O vacancy near the SiO₂/4H-SiC(1-100) interface, 1.2 Å into the amorphous SiO2 from interface 2, at a site bonded to 2 Si, Fermi level at the VBM of 4H-SiC, against O2 molecules | HSE06 (remark: one site in one model; the defect moves or rebonds away from this site; not checked against measurements) | E^f (q = -1): 8.39 eV | E^f (q = -2): 10.78 eV
the gas-phase ion-pair formation e⁻ + HCOF → FCO⁺ + H⁻ + e⁻ | B2GP-PLYP-D3(BJ)//ωB97X-D3(BJ) (remark: not checked against measurements) | thermochemical threshold Eth(0 K): 13.04 eV
one Cd atom on free-standing pristine graphene | HSE06+rVV10 on r²SCAN+rVV10 geometries (remark: the same calculation in r2SCAN+rVV10 missed its lab check) | E_bind at the most favourable binding site, free-atom reference, positive when bound: 0.18 eV | energy at the penetration transition state, referenced to the free atom: 13.32 eV
a-InGaZnO₄ cooled at a rate of 3 × 10¹² K/s, O atom (neighbours Zn at 1.96 Å (which has 4 O), In at 2.04 Å (4 O), In at 2.13 Å (6 O), Zn at 2.15 Å (3 O); 2.62 Å from the defect) at an O vacancy (charge 0; the missing O was bonded to 1 In, 1 Ga and 2 Zn; nearest metals Zn at 1.7 Å, Ga at 1.8 Å, Zn at 2.3 Å, In at 2.4 Å and Zn at 2.9 Å) | LAK with a full core hole on r²SCAN geometries (remark: such values missed their lab check; a learned potential made the glass) | O K-edge onset energy relative to that of the same atom in the defect-free cell: -0.49 eV | O K-edge absorption centroid shift relative to the same atom without the defect: -0.13 eV
gas-phase dissociative ionization e⁻ + Hf(CH2SiMe3)Cl3 → HfCl3 + CH2SiMe3⁺ (rearranged) + 2 e⁻ | r²SCAN-D4//ωB97X-D3(BJ) (remark: not checked against measurements) | thermochemical threshold Eth(0 K): 9.92 eV
Pt adatom on a free-standing 1H-MoTe₂ monolayer with a V_Te2 column vacancy (top and bottom Te of the same column missing) | rev-vdW-DF2 on r²SCAN+rVV10 geometries (remark: the same calculation in r2SCAN+rVV10 missed its lab check) | E_bind at the most favourable binding site, free-atom reference, positive when bound: 5.98 eV | energy at the penetration transition state, referenced to the free atom: -4.88 eV | relative energy of the deepest site (zero: adatom on pristine sheet): -2.46 eV | energy relative to an adatom on the pristine sheet at the transition state for passing through: -1.37 eV
amorphous SiO2 with 4.1 OH per nm², F atom (bonded to Si of the surface; accepting an H bond from O) of reacted XeF2 (split into FXe (on O) and F (on Si)), coverage 0.69 per nm² | r²SCAN ΔSCF on r²SCAN+rVV10 geometries (remark: not checked against measurements; one small patch, and a learned potential made the glass; the surface is metastable, as it has a lower form; other products may be lower) | F 1s binding energy minus that of F bonded to Xe in gaseous XeF₂: 1.72 eV | initial-state component of the F 1s binding energy shift with respect to F bound to Xe in gaseous XeF₂: 1.38 eV | final-state relaxation contribution to the F 1s chemical shift from fluorine bonded to xenon in the free XeF₂ molecule: 0.34 eV
bare W(110) surface, Mo(CO)6 adsorbed on a full inhibitor layer of benzenethiol (bound by PhSH → C6H5* + S* + ½ H2; 2.0 per nm²), less one molecule per cell,, 1.48 nm² cell, gas at 10 Pa | transition-state theory on rev-vdW-DF2//r²SCAN+rVV10 (remark: not checked against measurements; with estimated vibrations) | log10 of the equilibrium fractional coverage of the molecular (non-dissociated) precursor state at 250 °C, ignoring its reactions: -10.4
ZrCu2Cd [Fm-3m], r2SCAN structure | HSE06 + Boltzmann transport with a constant mean free path (remark: the same calculation in r2SCAN missed its lab check) | 295 K Hall concentration (unsigned, from the mean Hall coefficient): 1.51 ×10²² cm⁻³ | Hall mobility μH at 295 K per nanometer of mean free path: 2.38 cm2/V·s
non-crystalline In-Zn oxide of metal composition In:Zn = 1:3, O atom (bonded to 1 In and 3 Zn; to 1 In and 4 Zn without the defect; 3.70 Å from the defect) at an O vacancy (charge +2; the missing O was bonded to 2 In and 2 Zn; nearest metals In at 2.2 Å, Zn at 2.5 Å, Zn at 2.5 Å, In at 2.7 Å and In at 3.2 Å) | r2SCAN (remark: not checked against measurements; a learned potential made the glass; without the cell's charged background, about 0.2 eV higher per unit of positive charge; with the core hole its sign may differ) | initial-state O 1s core-level shift (CLS) from the mean O binding energy in the defect-free film: 0.01 eV | O 1s BE shift (initial state only, same atom, defective minus pristine): 0.15 eV
β-Si3N4(0001) with 6.0 NH2 and 6.0 NH per nm², reaction N-Hf(NEtMe)3* + N2H4 → N-Hf(NEtMe)2(NHNH2)* + HNEtMe (co-reactant's ligand exchange; following N-H* + Hf(NEtMe)4 → N-Hf(NEtMe)3* + HNEtMe; the grafted Hf is bonded to one NH and one NH2 of the surface), 1.50 nm² cell | rev-vdW-DF2//r²SCAN+rVV10 (remark: r2SCAN+rVV10 missed its lab check on barriers; a higher saddle may lie on the way) | ΔE‡ (from the adsorbed state): 1.04 eV | transition state energy with respect to the isolated reactants: 0.29 eV | activation energy of the reverse reaction starting from the adsorbed products: 0.54 eV
LaPtIn [P-62m], r2SCAN structure | LAK | G/A (ballistic) across (0001): 0.490 ×10¹⁵ S/m² | G/A (ballistic) across (10-10): 0.329 ×10¹⁵ S/m² | G/A (ballistic) across (11-20): 0.328 ×10¹⁵ S/m² | G/A (ballistic) across (10-11): 0.463 ×10¹⁵ S/m²